## Mg₂CrWO₆ (magnesium chromium tungsten oxide) (P1)
r²SCAN+U results
enthalpy of formation: -2.54 eV/atom

## Fe₂IrO₆ (iron iridium oxide) (P3̄1m)
r²SCAN+U results
bulk modulus B0: 225 GPa

## RhNbF₈ (rhodium niobium fluoride) (P222₁)
r²SCAN+rVV10 results
volume per atom: 12.3 A^3/atom

## Mn₂Pd₆B (manganese palladium boride) (P4/mmm)
r2SCAN results
theoretical density: 9.75 g cm⁻³
energy above the lowest-energy combination of other phases: 34 meV/atom
cohesive energy of the solid: 4.56 eV/atom
DOS at the Fermi level: 0.20 per eV per atom

## Cs₂ZnSi (cesium zinc silicide) (Cmcm)
HSE06 results
theoretical Eg (direct): 1.03 eV
theoretical band gap with SOC: 1.03 eV

## ordered MgHf₀.₅Zr₀.₅O₃ (R3), (101̄7) surface plane
r2SCAN results
specific surface energy: 1.17 J/m²

## CaBe₅P₄ (calcium beryllium phosphide) (P2/m), (201) surface plane
r2SCAN results
E_vac − E_VBM: 4.24 eV

## CuMg4V2O10 (P1)
HSE06 results
magnetization M: 0.06 μB/atom

## InAlO (indium aluminum oxide) (P3)
r2SCAN results
enthalpy of formation: -1.75 eV/atom

## TaPd₂Se₄ (tantalum palladium selenide) (C2/m)
r²SCAN+rVV10 results
volume per atom: 22.0 A^3/atom

## Ga₃O₄ (gallium oxide) (C2/m)
r2SCAN results
theoretical Eg (direct): 3.29 eV

## W₂RuSi₃ (tungsten ruthenium silicide) (Pma2)
r2SCAN results
volume per atom: 13.5 A^3/atom